Simulation summary

HSE06 predicts that MgZrPtAg in F-43m, no. 216 has a theoretical band gap of 0.00 eV.
PBEsol gives InCuHgSiS4 in I-4, no. 82 (on the lattice of AgCuHgSiS4) a density of states within about 0.2 eV of the Fermi level of 0.446 states/eV per atom.
rSCAN gives KHI2 in I4/mcm, no. 140 an energy of formation of -0.97 eV per atom.
r2SCAN predicts that InNi2Ga in P4/mmm has a resistivity from phonons at 300 K (in the basal plane) of 9.713 μΩ cm, a resistivity from phonons at 300 K (along c) of 11.49 μΩ cm, an electron-phonon coupling constant λ of 0.399 and an electrons' mean free path at 300 K of 10.51 nm.